First-principles data

Calculations on a-In-Ti-O (In:Ti = 5:1) containing an H_i defect (Fermi energy at EC, chemical potential set by ½H2) with HISS (remark: a learned potential made the glass; not checked against measurements; single trapped electrons weren't searched, and may be lower in hybrids) yield a std. dev. over samples of E_f at the most stable site, charge +1 of 0.27 eV and a SD over samples of E_f at the most stable site (q = -1, hydride only at q = -1) of 0.19 eV.